Relaxed structures from a DFT study of the reaction N-SiH2(SiH3)* + NH3 → N-SiH2(NH2)* + SiH4 (co-reactant's ligand exchange; following N-H* + Si3H8 → N-SiH2(SiH3)* + SiH4; the grafted Si is bonded to one NH of the surface) on β-Si3N4(0001) with 6.0 NH2 and 6.0 NH per nm²

They can include metastable forms, forms that only their symmetry keeps from distorting, and reference structures, such as a clean host or a free molecule. Many lattices were held, and may come from another functional. Learned potentials proposed many of the starting structures, and made any amorphous part.

A slab (52 H, 70 N and 47 Si atoms), relaxed in r2SCAN+rVV10 with the first 60 atoms held:
169
Lattice="13.1581 0 0 -6.5791 11.3953 0 0 0 25" pbc="T T F"
H 10.907 0.976 6
H 6.859 1.361 6
H 1.971 1.461 6
H 4.328 4.775 6
H 0.28 5.159 6
H 8.55 5.26 6
H -2.251 8.573 6
H 6.859 8.958 6
H 1.971 9.058 6
H 4.546 1.866 6.36
H -0.657 2.727 6.36
H 9.268 3.005 6.359
H -2.033 5.664 6.36
H 5.922 6.525 6.36
H 2.69 6.803 6.359
H 4.546 9.463 6.36
H -0.657 10.323 6.36
H -3.89 10.602 6.359
N 8.772 0 7.197
Si 10.487 0.212 7.197
Si 7.731 1.378 7.197
Si 1.52 2.207 7.197
N -0.203 2.392 7.197
N 4.609 2.426 7.197
N 8.752 2.779 7.197
N 2.193 3.798 7.197
Si 3.908 4.011 7.197
Si 1.152 5.177 7.197
Si 8.099 6.006 7.197
N -1.97 6.225 7.197
N 6.376 6.19 7.197
N 2.173 6.577 7.197
N -4.386 7.597 7.197
Si -2.672 7.809 7.197
Si 7.731 8.975 7.197
Si 1.52 9.804 7.197
N -0.203 9.989 7.197
N 4.609 10.023 7.197
N -4.406 10.375 7.197
N 4.386 0 8.649
N 10.985 1.02 8.649
N 1.97 1.372 8.649
N 6.782 1.406 8.649
Si 5.059 1.591 8.649
Si -1.152 2.42 8.649
Si 9.251 3.586 8.649
N -2.193 3.798 8.649
N 4.406 4.818 8.649
N 0.203 5.205 8.649
N 8.549 5.171 8.649
Si -1.52 5.39 8.649
Si 5.427 6.218 8.649
Si 2.672 7.384 8.649
N 4.386 7.597 8.649
N -2.173 8.617 8.649
N 1.97 8.969 8.649
N 6.782 9.003 8.649
Si 5.059 9.188 8.649
Si -1.152 10.017 8.649
Si -3.908 11.183 8.649
Si 10.492 0.201 10.103
Si 7.739 1.39 10.102
Si 1.504 2.207 10.102
N -0.22 2.392 10.095
N 4.617 2.414 10.092
N 8.76 2.793 10.094
N 2.192 3.798 10.133
Si 3.913 3.998 10.1
Si 1.158 5.189 10.103
Si 8.086 6.006 10.103
N -1.963 6.211 10.094
N 6.36 6.191 10.095
N 2.184 6.589 10.095
N -4.387 7.598 10.134
Si -2.665 7.797 10.103
Si 7.738 8.988 10.102
Si 1.505 9.802 10.103
N -0.219 9.986 10.093
N 4.618 10.01 10.096
N -4.401 10.39 10.093
N 2.193 11.393 10.134
Si 5.079 1.581 11.549
N 10.989 1.001 11.557
N 1.947 1.374 11.556
N 6.796 1.423 11.553
Si -1.166 2.408 11.557
Si 9.244 3.602 11.557
N -2.194 3.799 11.645
N 4.412 4.8 11.556
N 0.216 5.226 11.558
N 8.528 5.176 11.559
Si -1.506 5.386 11.556
Si 5.418 6.207 11.556
Si 2.671 7.4 11.554
N -2.167 8.598 11.557
N 1.946 8.967 11.56
N 6.795 9.02 11.559
Si 5.074 9.188 11.558
Si -1.165 10.005 11.553
Si -3.909 11.2 11.551
N -2.193 11.394 11.633
N 4.389 7.598 11.653
N -0.159 2.425 12.937
N 4.552 2.437 12.926
N 8.751 2.727 12.937
N -2.024 6.248 12.936
N 6.421 6.222 12.941
N 2.201 6.504 12.939
N -0.163 10.03 12.932
N 4.556 10.052 12.94
N -4.389 10.322 12.934
Si 10.47 0.233 13.025
Si 7.717 1.368 13.024
Si 1.533 2.205 13.02
Si 3.894 4.005 13.004
Si 1.143 5.156 13.021
Si 8.118 6.008 13.024
Si -2.679 7.824 13.023
Si 7.733 8.966 13.013
Si 1.528 9.812 13.021
N 8.766 0.002 13.184
N 2.192 3.795 13.18
N -4.388 7.599 13.188
H 4.14 1.803 13.611
H 9.507 2.676 13.622
H -0.496 3.106 13.62
H -2.437 5.614 13.622
H 2.982 6.411 13.59
H 6.075 6.884 13.634
H 4.161 9.421 13.636
H -3.625 10.265 13.609
H -0.502 10.714 13.612
H 1.928 7.94 14.318
N 10.91 1.141 14.423
N 6.711 1.301 14.415
N 2.097 1.373 14.424
N 4.374 4.865 14.438
N 0.14 5.098 14.423
N 8.672 5.176 14.43
N -2.233 8.726 14.426
N 2.02 8.949 14.424
N 6.738 8.959 14.44
H 1.805 0.412 14.54
H 5.376 5.009 14.516
H -0.526 5.85 14.538
H -1.254 8.948 14.546
H 6.13 9.768 14.522
H 11.888 1.361 14.551
H 6.044 2.04 14.577
H 8.38 4.217 14.564
H 10.484 0.814 15.281
H 7.14 0.963 15.266
H 2.001 1.894 15.287
H 4.023 4.404 15.272
H 0.646 4.933 15.284
H 8.624 5.707 15.289
H -2.642 8.394 15.29
H 7.299 8.859 15.28
H 5.094 8.022 15.639
H 4.235 6.645 15.661
Si 2.084 9.539 16.038
N 4.381 7.518 16.167
H 1.031 10.59 16.225
H 3.357 10.237 16.379
H 1.73 6.481 16.859
H 4.794 7.28 17.064
Si 1.632 7.805 17.531
H 0.243 7.894 18.073
H 2.549 7.804 18.7

A slab (52 H, 70 N and 47 Si atoms), relaxed in r2SCAN+rVV10 with the first 60 atoms held:
169
Lattice="13.1581 0 0 -6.5791 11.3953 0 0 0 25" pbc="T T F"
H 10.907 0.976 6
H 6.859 1.361 6
H 1.971 1.461 6
H 4.328 4.775 6
H 0.28 5.159 6
H 8.55 5.26 6
H -2.251 8.573 6
H 6.859 8.958 6
H 1.971 9.058 6
H 4.546 1.866 6.36
H -0.657 2.727 6.36
H 9.268 3.005 6.359
H -2.033 5.664 6.36
H 5.922 6.525 6.36
H 2.69 6.803 6.359
H 4.546 9.463 6.36
H -0.657 10.323 6.36
H -3.89 10.602 6.359
N 8.772 0 7.197
Si 10.487 0.212 7.197
Si 7.731 1.378 7.197
Si 1.52 2.207 7.197
N -0.203 2.392 7.197
N 4.609 2.426 7.197
N 8.752 2.779 7.197
N 2.193 3.798 7.197
Si 3.908 4.011 7.197
Si 1.152 5.177 7.197
Si 8.099 6.006 7.197
N -1.97 6.225 7.197
N 6.376 6.19 7.197
N 2.173 6.577 7.197
N -4.386 7.597 7.197
Si -2.672 7.809 7.197
Si 7.731 8.975 7.197
Si 1.52 9.804 7.197
N -0.203 9.989 7.197
N 4.609 10.023 7.197
N -4.406 10.375 7.197
N 4.386 0 8.649
N 10.985 1.02 8.649
N 1.97 1.372 8.649
N 6.782 1.406 8.649
Si 5.059 1.591 8.649
Si -1.152 2.42 8.649
Si 9.251 3.586 8.649
N -2.193 3.798 8.649
N 4.406 4.818 8.649
N 0.203 5.205 8.649
N 8.549 5.171 8.649
Si -1.52 5.39 8.649
Si 5.427 6.218 8.649
Si 2.672 7.384 8.649
N 4.386 7.597 8.649
N -2.173 8.617 8.649
N 1.97 8.969 8.649
N 6.782 9.003 8.649
Si 5.059 9.188 8.649
Si -1.152 10.017 8.649
Si -3.908 11.183 8.649
Si 10.488 0.199 10.098
Si 7.738 1.39 10.101
Si 1.509 2.209 10.101
N -0.217 2.394 10.094
N 4.614 2.413 10.093
N 8.761 2.792 10.094
N 2.192 3.8 10.131
Si 3.913 3.999 10.101
Si 1.158 5.19 10.104
Si 8.086 6.007 10.101
N -1.96 6.21 10.097
N 6.36 6.189 10.095
N 2.181 6.592 10.095
N -4.385 7.597 10.13
Si -2.663 7.797 10.103
Si 7.738 8.987 10.102
Si 1.504 9.803 10.104
N -0.22 9.987 10.094
N 4.616 10.009 10.095
N -4.401 10.39 10.095
N 2.191 11.393 10.124
N 10.985 1.004 11.548
Si -1.167 2.405 11.547
N 4.383 0 11.642
N 1.953 1.378 11.555
N 6.793 1.426 11.551
Si 5.075 1.585 11.552
Si 9.244 3.603 11.555
N 4.409 4.8 11.556
N 0.219 5.219 11.563
N 8.532 5.177 11.555
Si -1.501 5.386 11.56
Si 5.416 6.205 11.556
Si 2.666 7.403 11.555
N -2.167 8.599 11.556
N 1.949 8.973 11.563
N 6.795 9.016 11.556
Si 5.076 9.184 11.555
Si -1.164 10.006 11.555
Si -3.914 11.198 11.557
N -2.192 3.797 11.652
N 4.386 7.597 11.651
N -0.156 2.393 12.926
N 4.562 2.447 12.935
N 8.745 2.733 12.938
N -2.023 6.248 12.943
N 6.421 6.214 12.939
N 2.183 6.518 12.939
N -0.161 10.025 12.933
N 4.564 10.054 12.934
N -4.409 10.326 12.941
Si 10.471 0.23 13.01
Si 7.717 1.369 13.017
Si 1.539 2.202 13.022
Si 3.898 4.017 13.013
Si 1.152 5.157 13.031
Si 8.116 6.008 13.018
Si -2.682 7.827 13.021
Si 7.722 8.961 13.021
Si 1.533 9.822 13.026
N 8.77 0.012 13.148
N 2.192 3.79 13.18
N -4.388 7.598 13.18
H 4.156 1.81 13.621
H 9.494 2.698 13.629
H -2.477 5.618 13.608
H 2.956 6.446 13.603
H 6.084 6.895 13.621
H 4.174 9.421 13.631
H -3.648 10.275 13.621
H -0.507 10.697 13.62
H -0.607 2.888 13.686
N 10.915 1.11 14.436
N 6.727 1.282 14.424
N 2.085 1.382 14.435
N 4.352 4.909 14.429
N 8.683 5.178 14.425
H 1.84 7.985 14.381
N -2.241 8.734 14.421
N 6.718 8.881 14.426
H 5.344 5.084 14.536
N 0.271 5.244 14.512
H -0.546 5.846 14.51
H -1.255 8.927 14.548
N 2.02 8.985 14.45
H 1.798 0.426 14.592
H 6.067 2.025 14.599
H 8.362 4.23 14.57
H 6.057 9.63 14.58
H 11.902 1.149 14.652
H 0.083 4.395 15.025
H 10.389 0.807 15.249
H 7.201 0.978 15.265
H 2.109 1.924 15.287
H 3.961 4.511 15.276
H 8.633 5.72 15.279
H -2.651 8.4 15.284
H 7.21 8.646 15.279
H 1.654 6.112 15.926
H 3.245 6.498 16.011
H 2.084 11.047 16.007
Si 2.154 9.551 16.075
N 2.341 6.669 16.443
H 3.483 9.289 16.696
H -0.399 7.796 16.793
H 2.386 6.32 17.394
Si 0.424 8.833 17.472
H -0.513 9.934 17.851
H 0.937 8.25 18.741

A slab (52 H, 70 N and 47 Si atoms), relaxed in r2SCAN+rVV10 with the first 60 atoms held:
169
Lattice="13.1581 0 0 -6.5791 11.3953 0 0 0 25" pbc="T T F"
H 10.907 0.976 6
H 6.859 1.361 6
H 1.971 1.461 6
H 4.328 4.775 6
H 0.28 5.159 6
H 8.55 5.26 6
H -2.251 8.573 6
H 6.859 8.958 6
H 1.971 9.058 6
H 4.546 1.866 6.36
H -0.657 2.727 6.36
H 9.268 3.005 6.359
H -2.033 5.664 6.36
H 5.922 6.525 6.36
H 2.69 6.803 6.359
H 4.546 9.463 6.36
H -0.657 10.323 6.36
H -3.89 10.602 6.359
N 8.772 0 7.197
Si 10.487 0.212 7.197
Si 7.731 1.378 7.197
Si 1.52 2.207 7.197
N -0.203 2.392 7.197
N 4.609 2.426 7.197
N 8.752 2.779 7.197
N 2.193 3.798 7.197
Si 3.908 4.011 7.197
Si 1.152 5.177 7.197
Si 8.099 6.006 7.197
N -1.97 6.225 7.197
N 6.376 6.19 7.197
N 2.173 6.577 7.197
N -4.386 7.597 7.197
Si -2.672 7.809 7.197
Si 7.731 8.975 7.197
Si 1.52 9.804 7.197
N -0.203 9.989 7.197
N 4.609 10.023 7.197
N -4.406 10.375 7.197
N 4.386 0 8.649
N 10.985 1.02 8.649
N 1.97 1.372 8.649
N 6.782 1.406 8.649
Si 5.059 1.591 8.649
Si -1.152 2.42 8.649
Si 9.251 3.586 8.649
N -2.193 3.798 8.649
N 4.406 4.818 8.649
N 0.203 5.205 8.649
N 8.549 5.171 8.649
Si -1.52 5.39 8.649
Si 5.427 6.218 8.649
Si 2.672 7.384 8.649
N 4.386 7.597 8.649
N -2.173 8.617 8.649
N 1.97 8.969 8.649
N 6.782 9.003 8.649
Si 5.059 9.188 8.649
Si -1.152 10.017 8.649
Si -3.908 11.183 8.649
Si 10.493 0.199 10.103
Si 7.739 1.39 10.103
Si 1.504 2.208 10.102
N -0.221 2.391 10.095
N 4.619 2.415 10.094
N 8.76 2.792 10.094
N 2.191 3.799 10.131
Si 3.912 3.998 10.099
Si 1.157 5.189 10.102
Si 8.088 6.008 10.102
N -1.962 6.212 10.094
N 6.361 6.189 10.095
N 2.183 6.589 10.094
N -4.386 7.597 10.129
Si -2.666 7.798 10.103
Si 7.738 8.988 10.106
Si 1.503 9.803 10.1
N -0.22 9.988 10.094
N 4.618 10.009 10.096
N -4.4 10.39 10.091
N 2.193 11.393 10.136
Si 2.673 7.399 11.55
N 4.385 0.002 11.636
N 10.988 1.002 11.558
N 1.952 1.379 11.554
N 6.797 1.422 11.557
Si 5.078 1.584 11.552
Si -1.166 2.409 11.557
Si 9.244 3.602 11.557
N -2.195 3.8 11.647
N 4.407 4.802 11.555
N 0.215 5.224 11.558
N 8.53 5.175 11.557
Si -1.509 5.388 11.558
Si 5.418 6.205 11.553
N -2.169 8.599 11.556
N 1.945 8.967 11.556
N 6.801 9.019 11.562
Si 5.086 9.186 11.558
Si -1.17 10.005 11.553
Si -3.913 11.2 11.551
N 4.39 7.598 11.653
N -0.159 2.422 12.936
N 4.561 2.445 12.936
N 8.753 2.725 12.938
N 6.421 6.206 12.937
N -2.02 6.255 12.938
N 2.199 6.505 12.937
N -0.163 10.029 12.93
N 4.548 10.051 12.932
N -4.405 10.33 12.926
Si 10.473 0.233 13.024
Si 7.718 1.368 13.026
Si 1.533 2.201 13.021
Si 3.894 4.012 13.007
Si 1.141 5.153 13.019
Si 8.12 6.009 13.022
Si -2.687 7.829 13.025
Si 7.728 8.971 13.044
Si 1.525 9.818 13.007
N 8.768 0.001 13.197
N 2.192 3.794 13.183
N 8.767 7.597 13.176
H 4.14 1.81 13.616
H 9.507 2.684 13.626
H -0.502 3.092 13.625
H -2.429 5.625 13.629
H 2.992 6.393 13.573
H 6.047 6.828 13.65
H 4.168 9.413 13.628
H -3.668 10.312 13.632
H -0.51 10.698 13.619
H 1.855 7.905 14.218
N 10.917 1.131 14.428
N 6.718 1.295 14.427
N 2.092 1.372 14.428
N 4.353 4.905 14.43
N 0.146 5.106 14.426
N 8.667 5.181 14.434
N -2.246 8.729 14.426
N 1.993 8.904 14.398
N 6.827 9.03 14.488
H 1.769 0.423 14.574
H 11.9 1.33 14.56
H 6.046 2.033 14.581
H 8.361 4.226 14.563
H 5.354 5.017 14.556
H -0.526 5.85 14.555
H -1.269 8.923 14.596
H 6.061 9.681 14.573
H 6.773 8.274 15.159
H 10.489 0.807 15.285
H 7.182 1.013 15.28
H 2.029 1.913 15.281
H 3.932 4.517 15.267
H 0.637 4.898 15.286
H 8.572 5.719 15.286
H -2.739 8.487 15.275
H 4.756 6.777 15.833
Si 2.151 9.376 16.029
H 3.527 9.868 16.363
H 1.241 10.495 16.415
N 5.468 7.107 16.483
H 2.316 6.297 16.805
H 5.133 7.986 16.867
H 5.482 6.444 17.252
H 0.175 7.246 17.326
Si 1.64 7.509 17.347
H 2.063 7.673 18.762

A slab (52 H, 70 N and 47 Si atoms), relaxed in r2SCAN+rVV10 with the first 60 atoms held:
169
Lattice="13.1581 0 0 -6.5791 11.3953 0 0 0 25" pbc="T T F"
H 10.907 0.976 6
H 6.859 1.361 6
H 1.971 1.461 6
H 4.328 4.775 6
H 0.28 5.159 6
H 8.55 5.26 6
H -2.251 8.573 6
H 6.859 8.958 6
H 1.971 9.058 6
H 4.546 1.866 6.36
H -0.657 2.727 6.36
H 9.268 3.005 6.359
H -2.033 5.664 6.36
H 5.922 6.525 6.36
H 2.69 6.803 6.359
H 4.546 9.463 6.36
H -0.657 10.323 6.36
H -3.89 10.602 6.359
N 8.772 0 7.197
Si 10.487 0.212 7.197
Si 7.731 1.378 7.197
Si 1.52 2.207 7.197
N -0.203 2.392 7.197
N 4.609 2.426 7.197
N 8.752 2.779 7.197
N 2.193 3.798 7.197
Si 3.908 4.011 7.197
Si 1.152 5.177 7.197
Si 8.099 6.006 7.197
N -1.97 6.225 7.197
N 6.376 6.19 7.197
N 2.173 6.577 7.197
N -4.386 7.597 7.197
Si -2.672 7.809 7.197
Si 7.731 8.975 7.197
Si 1.52 9.804 7.197
N -0.203 9.989 7.197
N 4.609 10.023 7.197
N -4.406 10.375 7.197
N 4.386 0 8.649
N 10.985 1.02 8.649
N 1.97 1.372 8.649
N 6.782 1.406 8.649
Si 5.059 1.591 8.649
Si -1.152 2.42 8.649
Si 9.251 3.586 8.649
N -2.193 3.798 8.649
N 4.406 4.818 8.649
N 0.203 5.205 8.649
N 8.549 5.171 8.649
Si -1.52 5.39 8.649
Si 5.427 6.218 8.649
Si 2.672 7.384 8.649
N 4.386 7.597 8.649
N -2.173 8.617 8.649
N 1.97 8.969 8.649
N 6.782 9.003 8.649
Si 5.059 9.188 8.649
Si -1.152 10.017 8.649
Si -3.908 11.183 8.649
Si 10.492 0.2 10.103
Si 7.739 1.39 10.102
Si 1.503 2.207 10.102
N -0.22 2.392 10.095
N 4.617 2.414 10.092
N 8.761 2.792 10.094
N 2.192 3.798 10.134
Si 3.913 3.997 10.1
Si 1.158 5.189 10.103
Si 8.086 6.006 10.103
N -1.962 6.211 10.094
N 6.36 6.191 10.096
N 2.184 6.589 10.095
N -4.387 7.597 10.133
Si -2.664 7.798 10.103
Si 7.738 8.987 10.101
Si 1.505 9.802 10.103
N -0.219 9.986 10.093
N 4.618 10.009 10.096
N -4.401 10.389 10.093
N 2.193 11.393 10.132
Si 5.08 1.581 11.548
N 10.99 1 11.557
N 1.948 1.374 11.555
N 6.797 1.422 11.553
Si -1.166 2.408 11.557
Si 9.244 3.602 11.557
N -2.194 3.799 11.645
N 4.412 4.8 11.556
N 0.216 5.225 11.558
N 8.528 5.176 11.559
Si -1.506 5.385 11.556
Si 5.417 6.207 11.556
Si 2.67 7.4 11.555
N -2.168 8.598 11.557
N 1.946 8.968 11.56
N 6.795 9.019 11.559
Si 5.075 9.187 11.559
Si -1.165 10.005 11.552
Si -3.909 11.201 11.551
N -2.193 11.394 11.633
N 4.388 7.598 11.654
N -0.159 2.425 12.937
N 4.554 2.438 12.926
N 8.751 2.726 12.937
N -2.023 6.249 12.936
N 6.421 6.22 12.941
N 2.199 6.506 12.939
N -0.164 10.029 12.932
N 4.558 10.052 12.94
N -4.389 10.322 12.933
Si 10.471 0.233 13.024
Si 7.718 1.367 13.024
Si 1.533 2.205 13.019
Si 3.894 4.005 13.004
Si 1.143 5.157 13.021
Si 8.118 6.008 13.025
Si -2.679 7.823 13.022
Si 7.734 8.967 13.013
Si 1.527 9.811 13.021
N 8.767 0.001 13.184
N 2.192 3.795 13.18
N -4.388 7.6 13.187
H 4.142 1.804 13.612
H 9.507 2.676 13.622
H -0.497 3.105 13.62
H -2.435 5.615 13.622
H 2.979 6.414 13.591
H 6.073 6.878 13.637
H 4.166 9.42 13.638
H -3.625 10.267 13.609
H -0.503 10.711 13.612
H 1.913 7.944 14.332
N 10.91 1.141 14.422
N 6.712 1.299 14.416
N 2.097 1.375 14.424
N 4.371 4.865 14.438
N 0.142 5.098 14.424
N 8.673 5.177 14.43
N -2.234 8.725 14.426
N 2.013 8.952 14.429
N 6.742 8.963 14.442
H 1.804 0.415 14.545
H 11.889 1.361 14.549
H 5.373 5.001 14.527
H -0.523 5.852 14.543
H 6.141 9.777 14.529
H 6.047 2.04 14.581
H 8.381 4.218 14.566
H -1.254 8.943 14.551
H 10.49 0.807 15.281
H 7.144 0.959 15.265
H 2.009 1.9 15.285
H 4.006 4.413 15.271
H 0.646 4.927 15.284
H 8.632 5.708 15.29
H -2.649 8.397 15.289
H 7.307 8.858 15.279
H 4.24 6.656 15.621
H 5.112 8.025 15.616
Si 2.113 9.554 16.037
N 4.398 7.519 16.141
H 1.07 10.612 16.242
H 3.396 10.252 16.34
H 1.748 6.507 16.883
H 4.816 7.259 17.029
Si 1.698 7.834 17.555
H 0.335 7.943 18.157
H 2.663 7.823 18.685

A slab (49 H, 69 N and 47 Si atoms), relaxed in r2SCAN+rVV10 with the first 60 atoms held:
165
Lattice="13.1581 0 0 -6.5791 11.3953 0 0 0 25" pbc="T T F"
H 10.907 0.976 6
H 6.859 1.361 6
H 1.971 1.461 6
H 4.328 4.775 6
H 0.28 5.159 6
H 8.55 5.26 6
H -2.251 8.573 6
H 6.859 8.958 6
H 1.971 9.058 6
H 4.546 1.866 6.36
H -0.657 2.727 6.36
H 9.268 3.005 6.359
H -2.033 5.664 6.36
H 5.922 6.525 6.36
H 2.69 6.803 6.359
H 4.546 9.463 6.36
H -0.657 10.323 6.36
H -3.89 10.602 6.359
N 8.772 0 7.197
Si 10.487 0.212 7.197
Si 7.731 1.378 7.197
Si 1.52 2.207 7.197
N -0.203 2.392 7.197
N 4.609 2.426 7.197
N 8.752 2.779 7.197
N 2.193 3.798 7.197
Si 3.908 4.011 7.197
Si 1.152 5.177 7.197
Si 8.099 6.006 7.197
N -1.97 6.225 7.197
N 6.376 6.19 7.197
N 2.173 6.577 7.197
N -4.386 7.597 7.197
Si -2.672 7.809 7.197
Si 7.731 8.975 7.197
Si 1.52 9.804 7.197
N -0.203 9.989 7.197
N 4.609 10.023 7.197
N -4.406 10.375 7.197
N 4.386 0 8.649
N 10.985 1.02 8.649
N 1.97 1.372 8.649
N 6.782 1.406 8.649
Si 5.059 1.591 8.649
Si -1.152 2.42 8.649
Si 9.251 3.586 8.649
N -2.193 3.798 8.649
N 4.406 4.818 8.649
N 0.203 5.205 8.649
N 8.549 5.171 8.649
Si -1.52 5.39 8.649
Si 5.427 6.218 8.649
Si 2.672 7.384 8.649
N 4.386 7.597 8.649
N -2.173 8.617 8.649
N 1.97 8.969 8.649
N 6.782 9.003 8.649
Si 5.059 9.188 8.649
Si -1.152 10.017 8.649
Si -3.908 11.183 8.649
Si 10.493 0.2 10.102
Si 7.738 1.39 10.103
Si 1.505 2.208 10.102
N -0.22 2.392 10.095
N 4.618 2.414 10.094
N 8.76 2.792 10.094
N 2.193 3.799 10.132
Si 3.914 3.998 10.102
Si 1.158 5.189 10.102
Si 8.086 6.007 10.102
N -1.961 6.212 10.095
N 6.361 6.19 10.094
N 2.183 6.59 10.093
N -4.386 7.597 10.132
Si -2.664 7.798 10.102
Si 7.739 8.988 10.102
Si 1.504 9.803 10.102
N -0.22 9.989 10.094
N 4.617 10.009 10.095
N -4.4 10.39 10.094
N 2.193 11.393 10.135
N 4.383 0.003 11.642
N 10.992 1 11.557
N 1.95 1.377 11.556
N 6.796 1.421 11.557
Si 5.077 1.587 11.556
Si -1.163 2.408 11.557
Si 9.246 3.602 11.556
N -2.193 3.798 11.646
N 4.413 4.8 11.556
N 0.217 5.224 11.557
N 8.532 5.175 11.556
Si -1.505 5.386 11.556
Si 5.42 6.205 11.555
Si 2.673 7.399 11.551
N 4.39 7.597 11.647
N -2.168 8.6 11.556
N 1.945 8.968 11.559
N 6.796 9.019 11.556
Si 5.078 9.184 11.555
Si -1.168 10.009 11.553
Si -3.914 11.2 11.555
N -0.156 2.426 12.937
N 4.567 2.45 12.94
N 8.754 2.726 12.937
N 6.424 6.221 12.937
N -2.018 6.251 12.936
N 2.2 6.509 12.939
N -0.164 10.034 12.931
N 4.558 10.049 12.935
N -4.403 10.324 12.938
Si 10.476 0.23 13.022
Si 7.722 1.367 13.023
Si 1.537 2.208 13.02
Si 3.902 4.019 13.018
Si 1.147 5.156 13.018
Si 8.119 6.008 13.02
Si -2.679 7.825 13.021
Si 7.726 8.962 13.02
Si 1.526 9.819 13.013
N 8.771 0.001 13.183
N 2.197 3.797 13.181
N -4.385 7.598 13.183
H 4.147 1.816 13.622
H 9.511 2.679 13.621
H -0.496 3.103 13.62
H -2.437 5.618 13.62
H 3 6.385 13.568
H 6.087 6.904 13.616
H 4.175 9.41 13.629
H -3.644 10.277 13.619
H -0.506 10.711 13.615
H 1.869 7.911 14.211
N 10.918 1.135 14.421
N 6.729 1.288 14.432
N 2.102 1.377 14.424
N 4.333 4.939 14.416
N 0.148 5.103 14.424
N 8.68 5.176 14.425
N -2.237 8.726 14.425
N 1.996 8.911 14.403
N 6.721 8.891 14.424
H -0.524 5.849 14.545
H 1.793 0.424 14.558
H 11.897 1.35 14.551
H 6.061 2.03 14.586
H 8.37 4.224 14.564
H 5.31 5.157 14.557
H -1.257 8.936 14.564
H 6.07 9.649 14.578
H 10.486 0.818 15.279
H 7.219 1.042 15.283
H 2.044 1.911 15.282
H 3.887 4.648 15.277
H 0.645 4.912 15.284
H 8.628 5.712 15.282
H -2.672 8.414 15.283
H 7.203 8.641 15.278
Si 2.093 9.335 16.056
H 2.736 10.669 16.213
H 4.731 7.616 16.528
H 0.775 9.45 16.756
H 2.741 6.394 17.103
Si 3.391 7.733 17.163
H 3.578 8.078 18.598
